DFT results

| formula | space group | method | result |
|---|---|---|---|
| LiBa₄Sb₃O₁₂ | Im3̄m, #229 | r2SCAN shifted to the HSE06 gap | direct-transition absorption onset at α = 10 × 10⁴ cm⁻¹ 5.01 eV; α at 589 nm (direct transitions only) 0.00 per μm; limiting efficiency of a 0.5-micrometre-thick solar cell based on the direct absorption spectrum 0.1 % |
| Li₄CoF₇ | Imm2, #44 | r2SCAN+U shifted to the HSE06 gap | direct-transition absorption onset at α = 10 × 10⁴ cm⁻¹ 5.07 eV; α at 589 nm (direct transitions only) 0.00 per μm; limiting efficiency of a 0.5-micrometre-thick solar cell based on the direct absorption spectrum 0.0 % |
| TlFe₂PdCl₈ | C2/m, #12 | r2SCAN+U+rVV10 shifted to the HSE06 gap | direct-transition absorption onset at α = 10 × 10⁴ cm⁻¹ 1.81 eV; limiting efficiency of a 0.5-micrometre-thick solar cell based on the direct absorption spectrum 30.0 % |
| LiMgRhH6 | P-43m | r2SCAN shifted to the HSE06 gap | direct-transition absorption onset at α = 10 × 10⁴ cm⁻¹ 5.26 eV; α at 589 nm (direct transitions only) 0.00 per μm; limiting efficiency of a 0.5-micrometre-thick solar cell based on the direct absorption spectrum 0.0 % |
| Tl₂HfCl₆ (thallium hexachlorohafnate) | Fm3̄m, #225 | r2SCAN+rVV10 shifted to the HSE06 gap | direct-transition absorption onset at α = 10 × 10⁴ cm⁻¹ 5.59 eV; α at 589 nm (direct transitions only) 0.00 per μm; limiting efficiency of a 0.5-micrometre-thick solar cell based on the direct absorption spectrum 0.0 % |
| Sr₂Ag(BO₃)₂ | C2/m, #12 | r2SCAN shifted to the HSE06 gap | direct-transition absorption onset at α = 10 × 10⁴ cm⁻¹ 2.09 eV; limiting efficiency of a 0.5-micrometre-thick solar cell based on the direct absorption spectrum 19.6 % |
| AcMn3Cr4O12 | Im-3 | r2SCAN+U shifted to the HSE06 gap | direct-transition absorption onset at α = 10 × 10⁴ cm⁻¹ 3.63 eV; α at 589 nm (direct transitions only) 0.00 per μm; limiting efficiency of a 0.5-micrometre-thick solar cell based on the direct absorption spectrum 1.9 % |
| Be₄WO₇ | F4̄3m, #216 | r2SCAN shifted to the HSE06 gap | direct-transition absorption onset at α = 10 × 10⁴ cm⁻¹ 4.35 eV; α at 589 nm (direct transitions only) 0.00 per μm; limiting efficiency of a 0.5-micrometre-thick solar cell based on the direct absorption spectrum 0.0 % |